* Li3GeBO5 [Pna2_1], neutral Ge vacancy defect (v_Ge): r2SCAN meta-GGA M_tot(with vacancy) − M_tot(pristine) 0.00 μ_B
* MnSbS2Br [C2/m]: r2SCAN+rVV10 B0 42 GPa
* CaLi2O2 [P-3m1]: r2SCAN meta-GGA density ρ 2.74 g/cc, formation energy ΔEcp relative to the most competing phases 24 meV/atom, E_coh 4.63 eV/atom
* Al2Au4Re2Si [I4/mmm]: r2SCAN meta-GGA total magnetic moment per atom 0.00 Bohr magnetons per atom
* Cu3Pr3Sb4 [I-43d]: r2SCAN meta-GGA (remark: 4f moments left out) total magnetic moment per atom 0.00 Bohr magnetons per atom
* Ta5LiO13 [Pmc2_1]: HSE06 hybrid DFT calculated lowest direct bandgap 4.28 eV, calculated band gap with SOC 3.92 eV
* RuZn [P4/nmm], (001) surface: DFT-LDA vacuum work function 3.58 eV
* Ga4ZnAs4Te [I-4]: HSE06 hybrid DFT calculated bandgap energy 1.36 eV
* Ga4Zn3CdSb4Te4 [R3m]: r2SCAN+rVV10 volume per atom 29.1 Å3/atom
* MnLa2BaO5 [I4/mcm]: r2SCAN+U max. atomic moment 3.88 μ_B, net magnetization 0.00 T, energy gain of the FM state over the most stable alternative spin configuration -12 meV per magnetic atom
* V4TiO12 [P2_13]: r2SCAN meta-GGA formation energy from the elements -2.60 eV/atom
* SrLaAlO4 [Cmcm]: HSE06 hybrid DFT calculated bandgap energy 4.60 eV
* Ge3Si5B20 [P1]: r2SCAN meta-GGA total magnetic moment per atom 0.00 Bohr magnetons per atom
* NbTi3C4 [Pm-3m], (100)-oriented surface: r2SCAN meta-GGA surface energy γ 1.69 J/m^2
* GeS [Cmcm]: r2SCAN+rVV10 total magnetic moment per atom 0.00 Bohr magnetons per atom
* NiBaGeO [P4/nmm]: r2SCAN+rVV10 formation energy from the elements -1.50 eV/atom
* rock salt barium oxide: DFT-LDA B0 86 GPa [measured: bulk modulus 74.06 GPa (298 K, isothermal)]
* WTi3C4 [Pm-3m]: r2SCAN meta-GGA formation energy from the elements -0.78 eV/atom
* Pt3B [Cm]: r2SCAN meta-GGA volume per atom 13.6 Å3/atom
* SrBaSi4 [Pnma]: HSEsol volume per atom 26.3 Å3/atom
* C15 Co2Nb [Fd-3m], (111)-oriented surface: RPBE hydrogen adsorption energy calculated with the RPBE functional -0.76 eV, nitrogen adsorption energy calculated with the RPBE functional -1.60 eV, difference in energy of adsorption (H minus N) at the GGA-RPBE level 0.84 eV
* Al3ZnMg8Ag4Te16 [P-4m2]: r2SCAN meta-GGA total magnetic moment per atom 0.00 Bohr magnetons per atom
* VLiRb2Se4 [Fddd]: r2SCAN+rVV10 formation energy from the elements -1.24 eV/atom
* In2Te3O9 [P6_3/m]: HSE06 hybrid DFT calculated lowest direct bandgap 4.82 eV, calculated band gap with SOC 4.74 eV, density ρ 5.15 g/cc, formation energy ΔEcp relative to the most competing phases 37 meV/atom